- HfO2 in Pca21, C on O's site next to Mg on Hf's site, charge +1, spin 1/2, on the O site with 3 Hf at a mean 2.10 Å, about C1 symmetry, nucleus: Hf with 7 O at 2.10 to 2.29 Å, 2.99 Å from the atom with the most spin: r²SCAN on HSE06 geometries (remark: the electron may be partly the host's own) net spin on the atom (in its Voronoi cell) 0.012 electrons